First-principles data

compound, symmetry, system, method, remark, result
β-Ga2O3, C2/m, "K on Ga's site, on the Ga site with 6 O neighbours at a mean 2.00 Å, net spin 1 μB at charge -1 and 0 μB at charge -2", r2SCAN, one charge is never the lowest (negative U); such values missed their lab check, PL band width W(0 K) for electron capture by the -1 state 0.57 eV
Al(N(CH3)2)(Me-amd) adsorbed on Al/Cu-terminated θ-CuAl2(101), -, "Me-amd: N,N'-dimethylacetamidinate", rev-vdW-DF2, -, r(C–C) within the adsorbate 1.49 Å
"indium gallium oxide (amorphous, 1 In per 5 Ga)", -, "O atom (bonded to 3 Ga at 1.87 to 1.97 Å), pristine structure from quench run 7", r2SCAN with semicore states, such values missed their lab check; a learned potential made the glass, ¹⁷O quadrupolar coupling constant C_Q 4.48 MHz
amorphous In-Zn oxide (In:Zn = 1:5), -, O atom (of those within 4 Å) whose 1s level changes most at an O vacancy (charge 0), LAK with a full core hole on r2SCAN geometries, such values missed their lab check; a learned potential made the glass; some sites may ionize in a larger cell; some sites include a lasting rearrangement of the glass, "O K-edge XAS onset shift vs. the same atom without the defect (mean of 24 sites) -0.26 eV; defect-induced shift of the O K-edge XAS onset for the same atom (lowest of 24 sites) -1.03 eV; highest value over 24 sites of the oxygen K-edge X-ray absorption onset shift, referenced to the same atom without the defect 0.45 eV; standard deviation (1σ) of the O K-edge absorption onset shift over 24 sites 0.33 eV; mean change in the oxygen K-edge X-ray absorption onset energy of the same atom on introducing the defect (9 sites coordinated to 1 In and 3 Zn) -0.28 eV; edge-onset shift of the O K-edge X-ray absorption, same atom with versus without the defect, mean over 8 sites bonded to 4 Zn -0.15 eV"
S on the Si site at the (114)[1-10] symmetric tilt grain boundary in C11b MoSi2, -, 0.81 nm² per solute atom, r2SCAN, not checked against measurements; the fracture surfaces are metastable; the host has moments that may be an artifact, "solute-induced change in the work of separation per solute atom in the Rice-Wang model, solute staying where cleavage leaves it (negative = embrittling) -1.64 eV; change in work of separation per unit area (solute left in its as-cleaved position) -0.32 J m⁻²"
4H-silicon carbide, P6_3mc, "(Cl(C)–Ti(Si)) defect complex, 4H polytype, charge 0, spin 1/2, on the quasi-cubic site of C and the quasi-cubic site of Si, about Cs symmetry, nucleus: Cl with 2 Si at 2.22 to 2.24 Å and 1 Ti at 2.41 Å, part of the defect, 2.41 Å from the atom with the most spin", DD-PBE0 on HSE06 geometries, the ground state is unsure, ³⁵Cl nuclear quadrupole coupling constant e²qQ/h 19.8 MHz; Voronoi spin population of the atom 0.030 electrons
Al(CH3)2Cl on Al/Rh-terminated RhAl(110) with 5.9 preadsorbed Cl atoms/nm², -, in-plane cell area 1.01 nm², rev-vdW-DF2, "the layer rearranges into a higher form than its reference, and a lower one may exist; an adsorbed state may be short-lived", "net Bader charge of the adsorbate 0.22 e; work function change upon adsorption, ΔΦ -0.29 eV; top harmonic vibrational frequency of the adsorbed species 3041 cm^-1"
surface-hydroxylated m-ZrO2(-111) (4.5 OH_br/nm²), -, "Br atom (bonded to Hf, and to Zr of the surface; accepting an H bond from O; one of 2 alike) of intact adsorbed HfBr4, adsorbed at a surface density of 0.75 × 10¹⁴ per cm²", r2SCAN+rVV10, a bond of the surface opens, "d(Br–Hf) 2.59 Å; d(Br–Zr_surf) 3.08 Å; H-bond distance as acceptor, measured to the H on the donor O 2.71 Å; height z (z = 0 at the top heavy atom of the adsorbate-free surface) 1.3 Å"